PBEsol+D3(BJ) run on O₈Si₃Sn (C2, no. 5) finished: computed bandgap = 3.79 eV
BEEF-vdW run on TiAlCu₃ intermetallic (R-3m, no. 166), ordering with R-3m symmetry, 57% of pairs unlike finished: computed bandgap = 0.00 eV
HSE06+D3(BJ) run on C6H22Br4N2Sn (P-1) finished: computed bandgap = 5.18 eV
PET-OMat-S (machine-learned potential) run on V6RuCo (Pm-3), -0.5% uniaxial strain along [001] finished: E_strain = 0.332 meV per atom, longitudinal stress in uniaxial tension (+) or compression (−) = -1.618 GPa
PBEsol+D3(BJ) run on Bi₆O₈S (R-3, no. 148) (remark: doubtful: it includes the strain energy of another functional's geometry) finished: enthalpy of formation = -1.14 eV per atom
RPA@r²SCAN run on O₂P₂Se (I4/mmm, no. 139) finished: enthalpy of formation = -0.17 eV per atom
PET-OMAD-S+D3(BJ) (machine-learned potential) run on AlBCu₂Se₄ (I-4, no. 82) finished: volume = 18.3 A^3/atom
rev-vdW-DF2+SOC run on U₂Cu₂In intermetallic (P4/mbm, no. 127) (remark: not the ground state) finished: computed bandgap = 0.00 eV
HSE06+D3(BJ) run on SeTe₅Zr₃ (P3m1, no. 156) finished: near-Fermi-level density of states (DOS, window half-width ≈ 0.2 eV) = 0.163 states/eV per atom
PBEsol+DMFT run on Mn₃Rh intermetallic (P-4m2, no. 115), +5.4% shear deformation between [001] and [110] finished: largest lasting magnetic moment of any d shell in the paramagnetic regime = 1.761 μB, max. d-shell μ_inst = 2.648 μB, quasiparticle mass renormalisation = 3.781
DFT (r2SCAN) run on MgS₆Sc₂Si (R-3, no. 148) finished: volume = 19.5 A^3/atom
DFT (r2SCAN) run on Hg₆S₄SeTe (P3m1, no. 156), -1% uniaxial deformation along [11-20] finished: a = 4.308 Å, c-axis length = 21.21 Å, theoretical density = 7.556 g/cm3, mean nearest-neighbour distance = 2.598 Å, minimum first-shell distance around Se = 2.659 Å, maximum distance from Se to its first-shell neighbors = 2.688 Å
DFT-PBEsol run on cubic double perovskite Ba₂O₆UZn finished: min. optical phonon freq. at Γ (imag. as negative) = -69.20 1/cm, mean high-frequency relative permittivity = 4.951, static refractive index n(0) averaged over directions = 2.225, optical birefringence (extraordinary minus ordinary) = 0.000
hybrid DFT (HSE06) run on molybdenum copper telluride MoCu₃Te₄ (P-43m, no. 215) (remark: doubtful: a missing or small moment may come from starting with too little spin, or none) finished: near-Fermi-level density of states (DOS, window half-width ≈ 0.2 eV) = 0.364 states/eV per atom
hybrid DFT (HSE06) run on Fe₈Pt₆CoPd intermetallic (P-1, no. 2) finished: near-Fermi-level density of states (DOS, window half-width ≈ 0.4 eV) = 0.217 states/eV per atom, spin polarization ratio near the Fermi energy = -20.89 %, maximum spin magnetic moment on a single atom = 3.574 μB
DFT (r2SCAN) run on CdIr₄Mg₆Si₄Zn (Cm, no. 8) finished: near-Fermi-level density of states (DOS, window half-width ≈ 0.4 eV) = 0.215 states/eV per atom
HSE06+BSE run on Ca3SrTa2O9 (P-3m1) finished: refractive index at 589 nm including excitonic effects = 1.999
DFT (r2SCAN) run on HfNi3Si4 (Pm), -4.5% biaxial strain in the (010) plane, other dimensions held finished: near-Fermi-level density of states (DOS, window half-width ≈ 0.2 eV) = 0.369 states/eV per atom, E_strain = 76.61 meV per atom, half-trace of the in-plane stress tensor (compression negative) = -22.13 GPa
DFT (r2SCAN) run on TiNbRh6In4 (Fmmm) finished: near-Fermi-level density of states (DOS, window half-width ≈ 0.4 eV) = 0.662 states/eV per atom
hybrid DFT (HSE06) run on N₂STe₂Y₄ (C2/m, no. 12) finished: computed direct band gap = 1.778 eV
hybrid DFT (HSE06) run on Mo2Au (I4/mmm) finished: computed bandgap = 0.00 eV
PET-MAD-S 1.6 (machine-learned potential) run on calcium gallium telluride CaGa₂Te₄ (P-42m, no. 111) finished: min. optical phonon freq. at Γ (imag. as negative) = 51.27 1/cm
DFT-PBEsol run on β-SbO2 (C2/c) finished: low-frequency dielectric constant = 20.8; vs expt.: SbO2 (cervantite, Pna21): static permittivity = 10.1 (at 1.75-2 MHz)
DFT (r2SCAN) run on Nb₄Al intermetallic (Fmmm, no. 69), -1.5% uniaxial deformation along [001] finished: near-Fermi-level density of states (DOS, window half-width ≈ 0.2 eV) = 0.940 states/eV per atom, E_strain = 2.441 meV per atom, longitudinal stress in uniaxial tension (+) or compression (−) = -2.507 GPa